Computed values

Crystal, Case, Functional, Remark, Result
amorphous In-Ga-O with In:Ga = 1:5, "Ga atom (bonded to 4 O; 3.21 Å from the defect) at interstitial H (charge -1; as a hydroxyl; nearest metals Ga at 2.5 Å, Ga at 2.5 Å, Ga at 2.6 Å, Ga at 2.6 Å and Ga at 3.0 Å)", HSE06 on r2SCAN geometries, "such values missed their lab check; a learned potential made the glass; metals trap two of the electrons, and in HSE06 such forms are almost never as stable as charge +1", NQCC C_Q for Ga-71 -17.5 MHz
orthorhombic Pca21 HfO2 in which La atoms clustered next to one another take 12.5% of the metal sites and 3.12% of the O atoms are removed to balance the charge, "free of stress, Hf28La4O62 per cell, easiest unconstrained route found for 180° polarization switching in 32 formula units", DFT-r2SCAN, not checked against measurements; the polar phase is strongly distorted, switching barrier E_b 8.7 meV per formula unit